Cs3GaP2 (P21/c, no. 14) was studied in PBEsol, where its formation energy equals -0.45 eV/atom.